Simulation summary

r2SCAN and r2SCAN+rVV10 gives cubic NaPrTe2 (Fd-3m, #227) an ε(0) of 16.
DFT-r2SCAN predicts that MgZnSnO4 (Imma) has an E_above_hull of 0.0 meV atom⁻¹, an atomization energy per atom of 4.68 eV/atom, a crystal density of 5.64 g/cm³ and a ΔH_f (incl. SOC) of -2.128 eV/atom.